First-principles data

formula	symmetry	method	remark	result
hexagonal delafossite CuScO2	-	PET-OMAD-S (machine-learned potential)	-	single-crystal elastic constant C44 5.79 GPa; ν (Hill average) 0.400; longitudinal wave velocity of the polycrystalline aggregate 6.284 km/s; transverse wave speed c_T in a polycrystalline solid 2.561 km/s; θ_D from elastic constants 371.4 K
NaNGeO	R3m	MACE-MPA-0 (machine-learned potential)	doubtful: the cell is unstable against strain in DFT	single-crystal elastic constant C44 3.07 GPa; ν (Hill average) 0.324